First-principles data

We ran EAM (force field) on the (110) surface of FeCoPtNi (P4mm) (7.3 Å film) and found that its surface energy γ is 2.30 J/m².
As measured, InAs (F-43m) has a surface energy of 0.43 J/m² (single crystal, (110) face, indentation). We ran DFT-PBEsol on the (10$\bar{1}$0) surface plane of wurtzite InAs (P6$_3$mc) (t$_{film}$ = 14.9 Å) and found that its surface energy γ is 0.48 J/m².
When the (101) surface plane of CuAl2-type Fe$_2$B (t$_{film}$ = 6.4 Å) is calculated with DFT-PBEsol, the surface energy γ is 3.14 J/m².
We ran PET-MAD-S 1.6 (machine-learned potential) on the (11$\bar{2}$0) surface plane of ordered In$_{0.4}$Al$_{0.6}$P$_{0.6}$As$_{0.4}$ (R3m) (t$_{film}$ = 6.1 Å) and found that its surface energy γ is 0.84 J/m².
We ran DFT-PBE on the (10$\bar{1}$0) surface plane of aluminum nitride AlN (t$_{film}$ = 10.8 Å) and found that its surface energy γ is 2.17 J/m².
When the (001) surface of monoclinic AlNbO4 (C2/m) (18.5 Å film) is calculated with DFT-PBEsol, the surface energy γ is 0.84 J/m².
When the (110) surface plane of MoSi2-type Ti$_2$Pd (t$_{film}$ = 6.6 Å) is calculated with DFT (LDA) (remark: doubtful: it includes the strain energy of another functional's geometry), the surface energy γ is 2.43 J/m².
We ran DFT-PBE on the (100) surface plane of rutile IrO$_2$ (t$_{film}$ = 11.3 Å) and found that its surface energy γ is 1.92 J/m².
We ran DFT-PBEsol on the (010) surface plane of intermetallic TiPtCuAl$_3$ (Amm2) (t$_{film}$ = 7.4 Å) and found that its surface energy γ is 1.95 J/m².
We ran vdW-DF-cx on the (100) surface of rutile-type PdF2 (P42/mnm) (9.6 Å film) (remark: doubtful: it includes the strain energy of another functional's geometry) and found that its surface energy γ is 0.67 J/m².
When the (010) surface plane of ZrWN$_2$O$_2$ (Pc) (t$_{film}$ = 5.1 Å) is calculated with DFT-PBE, the surface energy γ is 0.23 J/m².
When the (11$\bar{2}$0) surface plane of intermetallic AgCuAl$_2$ (R3m) (t$_{film}$ = 7.2 Å) is calculated with DFT-PBEsol (remark: doubtful: it includes the strain energy of another functional's geometry), the surface energy γ is 1.36 J/m².
We ran PET-OMat-S (machine-learned potential) on the (11$\bar{2}$0) surface plane of Ge$_2$SiC (P3m1) (t$_{film}$ = 7.1 Å) and found that its surface energy γ is 0.66 J/m².
We ran SevenNet-0 (machine-learned potential) on the (11$\bar{2}$0) surface plane of TaSi$_3$C$_4$ (P3m1) (t$_{film}$ = 7.9 Å) and found that its surface energy γ is 2.27 J/m².
We ran AM05 on the (11$\bar{2}$0) surface plane of ordered ZnS$_{0.2}$Se$_{0.4}$Te$_{0.4}$ (R3m) (t$_{film}$ = 6.1 Å) (remark: doubtful: it includes the strain energy of another functional's geometry) and found that its surface energy γ is 0.35 J/m².
We ran WC on the (010) surface plane of sodium lithium carbide Na$_5$LiC$_6$ (Imm2) (t$_{film}$ = 6.1 Å) (remark: doubtful: it includes the strain energy of another functional's geometry) and found that its surface energy γ is 0.46 J/m².